{"formula": "gas-phase reaction Pd(CO)4 → Pd(CO)3 + CO", "xc": "CCSD(T)//PBE0-D3(BJ)", "remark": "not checked against measurements", "bond dissociation enthalpy at 298 K [kJ mol⁻¹]": 42.4}
{"formula": "gas-phase reaction W(C6H6)2 → W(C6H6) + C6H6", "xc": "r²SCAN-D4//PBE0-D3(BJ)", "remark": "not checked against measurements; a ground state's spin is unsure", "bond dissociation enthalpy at 298 K [kJ mol⁻¹]": 385.3}